At the PBE level, CdHgSeTe (P3m1) shows a frequency of the lowest Γ-point optical mode (negative values denote imaginary frequencies) of 24.94 cm-1.